Calculated properties

At the HSE06 level, S on O's site next to W on Hf's site in monoclinic HfO2 (P21/c) (in its lowest form at each charge) (remark: the supercell may bias an open shell's anisotropy; not checked against measurements) shows a slope of the formation energy with tensile biaxial strain in the (001) plane (charge 0) of -235 meV/% and a slope of the formation energy with tensile strain under uniaxial stress along [100] (charge 0) of -15 meV/%.
According to HSEsol, a defect pair of interstitial copper and a substitutional carbon impurity at the oxygen site in α-quartz silica (most favourable atomic arrangement for each defect charge) (remark: the supercell may bias an open shell's anisotropy; not checked against measurements) has a slope of the formation energy with tensile biaxial strain in the (001) plane (charge 0) of -104 meV/%, a slope of the formation energy with tensile strain under uniaxial stress along [100] (charge 0, minimum over orientations) of -64 meV/% and a slope of the formation energy with tensile strain under uniaxial stress along [100] (charge 0, maximum over orientations) of -37 meV/%.
According to HSE06, Be on Ga's site next to Hf on Ga's site in β-Ga2O3 (C2/m) (in its lowest form at each charge) (remark: the supercell may bias an open shell's anisotropy; not checked against measurements) has a slope of the formation energy with tensile biaxial strain in the (001) plane (charge +1, Fermi level at the valence band top) of 5 meV/% and a slope of the formation energy with tensile strain under uniaxial stress along [100] (charge +1, Fermi level at the valence band top) of 3 meV/%.
At the HSE06 level, a defect pair of an oxygen interstitial and a substitutional gallium impurity at the indium site in bixbyite indium oxide (most favourable atomic arrangement for each defect charge) (remark: the supercell may bias an open shell's anisotropy; not checked against measurements) shows a slope of the formation energy with tensile biaxial strain in the (001) plane (charge +1, Fermi level at the valence band top, minimum over orientations) of -40 meV/%, a slope of the formation energy with tensile biaxial strain in the (001) plane (charge +1, Fermi level at the valence band top, maximum over orientations) of 22 meV/%, a slope of the formation energy with tensile strain under uniaxial stress along [110] (charge +1, Fermi level at the valence band top, minimum over orientations) of -60 meV/% and a slope of the formation energy with tensile strain under uniaxial stress along [110] (charge +1, Fermi level at the valence band top, maximum over orientations) of 33 meV/%.
According to HSEsol, a defect pair of a substitutional yttrium impurity at the aluminum site and a substitutional magnesium impurity at the aluminum site in alpha-alumina (R-3c, #167) (most favourable atomic arrangement for each defect charge) (remark: the supercell may bias an open shell's anisotropy; not checked against measurements) has a slope of the formation energy with tensile biaxial strain in the (001) plane (charge +1, Fermi level at the valence band top) of -492 meV/%, a slope of the formation energy with tensile strain under uniaxial stress along [100] (charge +1, Fermi level at the valence band top, minimum over orientations) of -212 meV/% and a slope of the formation energy with tensile strain under uniaxial stress along [100] (charge +1, Fermi level at the valence band top, maximum over orientations) of -141 meV/%.
According to HSE06, a defect pair of an oxygen-site vacancy and a substitutional silicon impurity at the aluminum site in rhombohedral perovskite lanthanum aluminate (most favourable atomic arrangement for each defect charge) (remark: rough, as the host's stress is far from linear; the pair may not be bound; the supercell may bias an open shell's anisotropy; not checked against measurements) has a slope of the formation energy with tensile biaxial strain in the (001) plane (charge +2, Fermi level at the valence band top) of 85 meV/%, a slope of the formation energy with tensile strain under uniaxial stress along [100] (charge +2, Fermi level at the valence band top, minimum over orientations) of -13 meV/% and a slope of the formation energy with tensile strain under uniaxial stress along [100] (charge +2, Fermi level at the valence band top, maximum over orientations) of 36 meV/%.
At the DD-r2SCAN level, a defect pair of a substitutional zirconium impurity at the yttrium site and a substitutional aluminum impurity at the yttrium site in bixbyite yttrium oxide (most favourable atomic arrangement for each defect charge) (remark: the supercell may bias an open shell's anisotropy; unreliable, as a carrier is only weakly bound; not checked against measurements) shows a slope of the formation energy with tensile biaxial strain in the (001) plane (charge 0, minimum over orientations) of 63 meV/%, a slope of the formation energy with tensile biaxial strain in the (001) plane (charge 0, maximum over orientations) of 221 meV/%, a slope of the formation energy with tensile strain under uniaxial stress along [110] (charge 0, minimum over orientations) of -25 meV/% and a slope of the formation energy with tensile strain under uniaxial stress along [110] (charge 0, maximum over orientations) of 136 meV/%.
At the HSE06 level, La on Zr's site next to Ta on Hf's site in HfZrO4 (Pc) (an ordered alloy, in its lowest form at each charge) (remark: the supercell may bias an open shell's anisotropy; not checked against measurements) shows a slope of the formation energy with tensile biaxial strain in the (001) plane (charge -1, Fermi level at the valence band top) of -213 meV/% and a slope of the formation energy with tensile strain under uniaxial stress along [100] (charge -1, Fermi level at the valence band top) of -26 meV/%.
According to HSEsol, F on O's site next to La on Hf's site in HfSiO4 (I41/amd) (in its lowest form at each charge) (remark: the supercell may bias an open shell's anisotropy; not checked against measurements) has a slope of the formation energy with tensile biaxial strain in the (001) plane (charge +1, Fermi level at the valence band top) of -296 meV/%, a slope of the formation energy with tensile strain under uniaxial stress along [100] (charge +1, Fermi level at the valence band top, minimum over orientations) of -167 meV/% and a slope of the formation energy with tensile strain under uniaxial stress along [100] (charge +1, Fermi level at the valence band top, maximum over orientations) of -112 meV/%.
At the DD-r2SCAN level, a defect pair of a substitutional strontium impurity at the zirconium site and a substitutional niobium impurity at the zirconium site in m-zirconia (most favourable atomic arrangement for each defect charge) (remark: the pair may not be bound; the supercell may bias an open shell's anisotropy; not checked against measurements) shows a slope of the formation energy with tensile biaxial strain in the (001) plane (charge -3, Fermi level at the valence band top) of -365 meV/% and a slope of the formation energy with tensile strain under uniaxial stress along [100] (charge -3, Fermi level at the valence band top) of -208 meV/%.
According to r²SCAN, a defect pair of a substitutional titanium impurity at the magnesium site and a substitutional lithium impurity at the magnesium site in magnesium oxide (most favourable atomic arrangement for each defect charge) (remark: the supercell may bias an open shell's anisotropy; not checked against measurements) has a slope of the formation energy with tensile biaxial strain in the (001) plane (charge 0, minimum over orientations) of -33 meV/%, a slope of the formation energy with tensile biaxial strain in the (001) plane (charge 0, maximum over orientations) of 7 meV/%, a slope of the formation energy with tensile strain under uniaxial stress along [110] (charge 0, minimum over orientations) of -15 meV/% and a slope of the formation energy with tensile strain under uniaxial stress along [110] (charge 0, maximum over orientations) of 3 meV/%.
According to DD-r2SCAN, Cd on Ge's site in rutile GeO2 (P42/mnm) (in its lowest form at each charge) (remark: the supercell may bias an open shell's anisotropy; not checked against measurements) has a slope of the formation energy with tensile biaxial strain in the (001) plane (charge 0) of -158 meV/% and a slope of the formation energy with tensile strain under uniaxial stress along [100] (charge 0) of -41 meV/%.